Calculated properties

Q: What does PBE+D3 give for a sheet of MgCdCl4?
A: The E_vac − E_VBM is 8.14 eV.

Task: estimate the PBE result for a 2D slab of GeBi2Se2Te2 (-2% uniaxial strain in its plane, at right angles to a shortest lattice vector) (remark: doubtful).
Answer: E_vac − E_VBM 4.39 eV

Task: estimate the PBEsol result for a 2D slab of InSbTe3 (+2% biaxial strain in its plane) (remark: doubtful).
Answer: E_vac − E_VBM 5.03 eV

Q: What does HSE06@PBE give for a 2D slab of Sn2S3Se (remark: doubtful)?
A: The E_vac − E_VBM is 6.99 eV.

Q: What does HSE06 give for a sheet of ScSbSe2Te (remark: doubtful)?
A: The E_vac − E_VBM is 4.90 eV.

Task: estimate the PBE result for a 2D slab of TaRhSe4.
Answer: E_vac − E_VBM 5.13 eV

Q: What does HSEsol give for a 2D slab of ZrSnS4?
A: The E_vac − E_VBM is 7.13 eV.

Q: What does PBEsol give for a sheet of AlBr3 (on the lattice of IrBr3)?
A: The E_vac − E_VBM is 7.06 eV.

Q: What does PBE give for a 2D slab of SnGeSeTe (+1.6% uniaxial strain in its plane, at right angles to a shortest lattice vector) (remark: doubtful)?
A: The E_vac − E_VBM is 3.90 eV.

Q: What does HSE06@PBE give for a 2D slab of InTeI (+3% uniaxial strain along a shortest lattice vector, other dimensions held)?
A: The E_vac − E_VBM is 6.79 eV.

Task: estimate the LAK result for a 2D slab of Sb4Se3Te3 (+3% biaxial strain in its plane) (remark: doubtful).
Answer: E_vac − E_VBM 5.11 eV

Q: What does HSE06@PBE give for a sheet of BiSb3Te6?
A: The E_vac − E_VBM is 5.32 eV.

Q: What does SCAN give for a sheet of Hf2ZrS6?
A: The E_vac − E_VBM is 6.67 eV.

Task: estimate the HSE06@PBE result for a 2D slab of MoSSe (remark: doubtful).
Answer: E_vac − E_VBM 5.41 eV

Q: What does PBE give for a 2D slab of WTeSe (+1.5% biaxial strain in its plane)?
A: The E_vac − E_VBM is 4.88 eV.

Q: What does PBEsol give for a sheet of GeBiSbTe4 (remark: doubtful)?
A: The E_vac − E_VBM is 4.66 eV.

Q: What does HSE06 give for a sheet of MoS2 (+1% uniaxial strain along a shortest lattice vector)?
A: The E_vac − E_VBM is 6.36 eV.

Task: estimate the optB88-vdW result for a 2D slab of Ge2SSe (+2% biaxial strain in its plane).
Answer: E_vac − E_VBM 5.15 eV

Q: What does r2SCAN give for a sheet of HfSe2?
A: The E_vac − E_VBM is 5.93 eV.

Q: What does PBE give for a 2D slab of ZrSSe (on the lattice of PtSSe) (remark: doubtful)?
A: The E_vac − E_VBM is 5.69 eV.

Q: What does PBEsol give for a 2D slab of Hf3SnSSe7?
A: The E_vac − E_VBM is 5.72 eV.

Q: What does LDA give for a 2D slab of CrSiTe3?
A: The E_vac − E_VBM is 5.32 eV.

Q: What does PBE give for a 2D slab of InS (-1% biaxial strain in its plane)?
A: The E_vac − E_VBM is 5.76 eV.

Q: What does PBE give for a 2D slab of NbOBrI (-1.5% biaxial strain in its plane)?
A: The E_vac − E_VBM is 5.33 eV.

Task: estimate the LDA result for a sheet of W2Te3S (-1.5% biaxial strain in its plane) (remark: doubtful).
Answer: E_vac − E_VBM 5.19 eV

Q: What does PBEsol+D3 give for a 2D slab of BiSbTe3 (+3% biaxial strain in its plane) (remark: doubtful)?
A: The E_vac − E_VBM is 5.29 eV.

Q: What does HSE03 give for a sheet of WMoO6 (+0.75% biaxial strain in its plane) (remark: doubtful)?
A: The E_vac − E_VBM is 9.18 eV.

Task: estimate the rSCAN result for a 2D slab of V2MoO8 (-0.5% uniaxial strain along a shortest lattice vector) (remark: doubtful).
Answer: E_vac − E_VBM 8.83 eV

Q: What does rSCAN give for a 2D slab of Ga3TeSeS?
A: The E_vac − E_VBM is 5.94 eV.

Task: estimate the revTPSS result for a 2D slab of WMoS2Se2 (+1.5% biaxial strain in its plane).
Answer: E_vac − E_VBM 5.57 eV

Q: What does revPBE give for a sheet of In6Se5S (remark: doubtful)?
A: The E_vac − E_VBM is 5.93 eV.

Q: What does SCAN give for a sheet of SnZnS2 (remark: doubtful)?
A: The E_vac − E_VBM is 6.23 eV.